Computed values

compound	case	functional	remark	ΔH‡(298 K) relative to separated reactants on the singlet surface [kJ mol⁻¹]
gas-phase reaction Al(CH3)2Cl + PH3 → Al(CH3)2(PH2) + HCl	-	r2SCAN-D4//ωB97X-D3(BJ)	the same calculation in ωB97M-V missed its lab check on activation energies; the saddle lies below the separated products	87.3
gas-phase protolytic ligand exchange between ZrF4 and HN(CH3)2 forming Zr(N(CH3)2)F3 and HF	-	CCSD(T)//ωB97X-D3(BJ)	the same calculation in ωB97M-V missed its lab check on activation energies; the saddle lies below the separated products; its basis overbinds saddles with such heavy atoms, so the barrier is probably too low	66.9
gas-phase protolysis Ta((CH3)3CN)(N(CH3)2)3 + N2H4 → Ta((CH3)3CN)(N(CH3)2)2(NH2NH) + HN(CH3)2	-	PW6B95-D3(BJ)//ωB97X-D3(BJ)	the same calculation in ωB97M-V missed its lab check on activation energies	6.9
the gas-phase ligand exchange Rh(Me-amd)(CO)2 + GeH4 → RhH(CO)2 + GeH3N(C(CH3)(NCH3))(CH3)	Me-amd: N,N'-dimethylacetamidinate	PW6B95-D3(BJ)//ωB97X-D3(BJ)	not checked against measurements; the saddle lies below the separated products	57.6